thermal ALD process for Mo3Si with MoO2Cl2 as the first precursor and SiH4 as the second reactant on Si-terminated Mo3Si(110), doses: 10 Pa for 2 s then 100 Pa for 10 s, with 5 s purges
functional: a mean-field microkinetic model on optB88-vdW//rev-vdW-DF2 (worse than guessing on published processes)
remark: this model missed its lab check; some by-products' volatility is assumed; saturation is unsure, as dense layers rebuild the surface; no growth of Mo3Si, with solid SiO2 favoured; that may be false, as this functional puts deposition too far uphill
net Mo growth per cycle at 200 °C: 0.00 atoms/nm²
net Si growth per cycle at 200 °C: 0.00 atoms/nm²
net Mo growth per cycle at 300 °C: 0.00 atoms/nm²
net Si growth per cycle at 300 °C: 0.00 atoms/nm²
net Mo growth per cycle at 400 °C: 0.00 atoms/nm²
net Si growth per cycle at 400 °C: 0.00 atoms/nm²

GaN, W_i center
functional: DFT-HSE06
remark: a lower state may be missing; spin-orbit coupling matters here, and is left out; less sure for a partly filled d or f shell; the host's gap may be too narrow; this method missed its lab check
(3+/4+) charge transition level above the VBM: 1.24 eV
(3+/4+) charge transition level below the CBM: 1.97 eV
(2+/3+) charge transition level above the VBM: 1.50 eV
(2+/3+) charge transition level below the CBM: 1.71 eV
(0/2+) charge transition level above the VBM: 2.76 eV
(0/2+) charge transition level below the CBM: 0.45 eV

rutile-structured TiO2 with 2 aluminum substituted for titanium and 1 missing oxygen atom per 8 formula units, lowest-energy arrangement considered, -2% biaxial epitaxial strain, (101) film, SG P1, axes as in ideal rutile
functional: DFT (LDA)
remark: not checked against measurements
unit-cell edge length a: 4.462 Å
cell length b: 4.414 Å
c-axis length: 2.942 Å
formula-unit volume: 28.94 Å3
max. cell-angle deviation from 90°: 2.2 °

interstitial H in non-crystalline In-Zn oxide of metal ratio In:Zn = 1:2, charge +1, H bonded to an O whose Zn neighbours lie at 1.96, 2.02, 2.03 Å, next O at 2.25 Å from the H
functional: DFT-r2SCAN
remark: a learned potential made the glass; this method's wavenumbers just missed their lab check
calculated harmonic O-H stretch frequency: 3672 1/cm
O–H bond distance: 0.968 Å
Bader charge on H: 0.59 e

SiF/CoSi2(110) with mixed Co/Si termination
functional: RPBE//rev-vdW-DF2
remark: the same calculation in rev-vdW-DF2 missed its lab check
formation energy E_f with respect to gaseous HF, SiH4 and H2: -1.65 eV

clean Ir(111), surface Ir atom (bonded to 9 Ir, and to N of the adsorbate; 0.1 Å above the adsorbate-free surface's top heavy atom; one of 2 alike) beside the adsorbed product of the step NH3 → NH2* + H* (NH3 dissociates at a bond to H), areal coverage of 0.98 per square nanometer
functional: RPBE ΔSCF on r2SCAN+rVV10 geometries
remark: the product may have lower forms
Ir 4f7/2 core-level binding energy (CLBE, Fermi-level reference, aligned to one measured peak): 60.63 eV
XPS chemical shift of Ir 4f7/2 from the substrate component: -0.18 eV

AlMe adsorbed on α-cristobalite SiO2(101) with 4.9 single silanols per nm², molecular adsorbate, areal density 0.61 nm⁻²
functional: rev-vdW-DF2//r2SCAN+rVV10
remark: the same calculation in r2SCAN+rVV10 missed its lab check
electronic adsorption energy ΔE_ads, exothermic negative: -0.72 eV

W single atom on pristine 1T-phase PtS2 monolayer, free-standing
functional: RPBE on r2SCAN+rVV10 geometries
remark: the same calculation in r2SCAN+rVV10 missed its lab check; may not be converged
binding energy at the most stable site, relative to the free atom (positive = bound): 5.44 eV
saddle-point energy for passing through, measured from the free-atom limit: -3.46 eV

4-atom Cu nucleus on H-terminated Si(111) (1 H per top Si), most stable flat-lying geometry
functional: r2SCAN+rVV10
minimum Cu–Cu distance within the cluster: 2.24 Å
nearest-neighbour distance to surface H: 1.60 Å
overall charge state of the cluster from Bader charge analysis: -0.01 e
cluster net spin magnetic moment from Hirshfeld analysis: 0.0 Bohr magnetons
energy to detach the cluster from the support with its shape held frozen (positive if bound): 3.51 eV

gaseous InMe2(OSiH3), name: dimethyl(siloxo)indium
functional: ωB97X-D3(BJ)
vibrational zero-point energy: 2.742 eV

a Ge dangling bond (backed by three Ge) near the interface of GeO2 on Ge(001), 1.5 Å into the Ge from interface 2, total charge 0, reaction: Ge-H → bare Ge + H in a nearby bond
functional: HISS + transition-state theory with a kT/h prefactor
remark: one path at one site in one model; may include a change elsewhere in the stack; more than one step, with one saddle converged; the products have a lower arrangement; not checked against measurements
zero-point-corrected log10 of the reverse reaction rate in s⁻¹ at 125 °C: 5.6
zero-point-corrected log10 of the reverse reaction rate in s⁻¹ at 400 °C: 8.8

interstitial O in non-crystalline In-Ga oxide of metal ratio In:Ga = 1:1, at a site where it rests at charge 0 as a peroxide ion, with O bonded to In at 2.19 Å, In at 2.24 Å, Ga at 2.33 Å, and O bonded to Ga at 1.87 Å, In at 2.36 Å
functional: DFT-HSE06
remark: a learned potential made the glass; not checked against measurements, and a related check on crystals missed; a single hole may be bound too weakly; one site in one model
(-/0) charge transition level below the CBM: 0.71 eV
(2-/-) charge transition level below the CBM: 0.91 eV
(-/0) charge transition level above the VBM: 1.80 eV
(2-/-) charge transition level above the VBM: 1.59 eV

bare NiAl(110), surface Ni atom (bonded to 6 Al and 4 Ni, and to I of the adsorbate; 0.1 Å below the adsorbate-free surface's top heavy atom; one of 2 alike) beside intact adsorbed TiI4, coverage 1.08 per nm²
functional: r2SCAN ΔSCF on r2SCAN+rVV10 geometries
remark: its lab check passed, but had no case like this; at best metastable, as a reacted form is lower
Ni 2p3/2 core-level binding energy (CLBE, Fermi-level reference, aligned to one measured peak): 852.54 eV
XPS chemical shift of Ni 2p3/2 from the substrate component: -0.34 eV
Ni 2p3/2 core-level shift excluding final-state screening, relative to the same line of the substrate: -0.26 eV
screening component of the substrate-referenced nickel 2p3/2 binding-energy shift: -0.08 eV

hydroxylated monoclinic HfO2(-111) surface (2.3 terminal OH/nm², 2.3 bridging OH/nm²), C atom (in C6H18N3Zr; bonded to 3 H and N; one of 6 alike) of the adsorbed product of the step O-H* + Zr(NMe2)4 → O-Zr(NMe2)3* + HNMe2, areal coverage of 0.76 per square nanometer
functional: r2SCAN+rVV10
remark: the product may have lower forms
min. C-H bond distance: 1.09 Å
maximum C–H bond length: 1.10 Å
d_C-N: 1.46 Å
vertical distance above the highest heavy atom of the adsorbate-free surface: 3.4 Å

β-Si3N4(0001) with 6.0 NH2 and 6.0 NH per nm², surface N atom (bonded to 2 H and Si, and to Mg of the adsorbate; donating an H bond to N; 0.1 Å above the adsorbate-free surface's top heavy atom) beside intact adsorbed MgCp2, coverage 0.67 per nm²
functional: r2SCAN on r2SCAN+rVV10 geometries
remark: partly dissociated, with a bond stretched by over 18%
ground-state Bader charge of N: -1.72 e
N Bader charge (core-hole state, incl. hole charge): -1.51 e

bare TiN(100) slab, reaction Mo(NtBu)2(NMe2)2 → C12H29MoN4* + H* (by C-H scission, with the H going to the surface's N; Mo(NtBu)2(NMe2)2 = bis(tert-butylimido)bis(dimethylamido)molybdenum), A = 1.78 nm² per cell
functional: RPBE//r2SCAN+rVV10
remark: not checked against measurements; other bonds change too; the product is barely a minimum
ΔEr for forming the adsorbed products from the non-interacting reactants: 2.34 eV

rock-salt phase of BaO, stress-free, space group Fm-3m, pseudocubic axes a ≤ b ≤ c
functional: DFT-PBEsol
unit-cell edge length a: 5.492 Å
cell length b: 5.492 Å
c-axis length: 5.492 Å
formula-unit volume: 41.41 Å3

HfZrO4 (space group Pc), W on Hf's site, net spin 1 μB at charge +1 and 2 μB at charge 0
functional: HISS
remark: the host also self-traps holes; such values missed their lab check
emission linewidth at 0 K for hole capture by the 0 charge state: 0.57 eV

gaseous Ir(EtCp)(C2H4), name: (ethylcyclopentadienyl)(ethylene)iridium
functional: binary-encounter-Bethe (BEB) theory on Hartree-Fock orbitals with an ωB97M-V threshold
remark: not checked against measurements; Hartree-Fock's electronic state may differ from DFT's
total electron ionization (EI) cross-section maximum: 27.6 Å²
electron ionization (EI) cross-section peak energy: 74 eV

a-In-Ga-Zn-O (In:Ga:Zn = 1:3:2) containing an H_i defect, 168-atom supercell, sample 3, EF at the CBM, referenced to ½H2
functional: DD-PBE0
remark: a learned potential made the glass; not checked against measurements
E_form (q = +1, most stable site): -0.55 eV
formation energy at the most stable site in charge state -1 (hydride only at charge -1): 0.21 eV
formation energy of a hydroxyl with two nearby trapped electrons at the most stable site in charge state -1: -0.35 eV

Si:ZrO2 in the antipolar Pbca phase, 6.25 cation% Si, Zr30Si2O64 SQS supercell, one configuration, matched to the polar phase's (001) plane at -3% biaxial strain, own lowest-energy orientation
functional: r2SCAN+rVV10
remark: not checked against measurements
energy relative to the polar orthorhombic Pca2_1 film: -21.4 meV per formula unit

In-Zn-O in the amorphous phase (In:Zn at. ratio 1:1), O atom (bonded to 2 In and 2 Zn at 1.95 to 2.49 Å), non-defective cell, melt-quench realization 4
functional: DFT-r2SCAN
remark: such values missed their lab check; a learned potential made the glass
¹⁷O QCC (C_Q): -2.98 MHz
quadrupolar asymmetry parameter ηQ: 0.82

dissociative ionization of gas-phase GaH3(PH3) by electron impact to give GaH2(PH3)⁺ + H + 2e⁻
functional: r2SCAN-D4//ωB97X-D3(BJ)
remark: not checked against measurements
thermochemical threshold Eth(0 K): 9.37 eV

Cu (space group Fm-3m, no. 225), S_i center, p(S2) = 1 bar, compound formation neglected
functional: DFT-r2SCAN
remark: not checked against measurements
base-10 logarithm of the solid solubility of sulfur at 100 °C in atoms per matrix atom: -33.3
base-10 logarithm of the solid solubility of sulfur at 400 °C in atoms per matrix atom: -20.6
base-10 logarithm of the solid solubility of sulfur at 800 °C in atoms per matrix atom: -14.6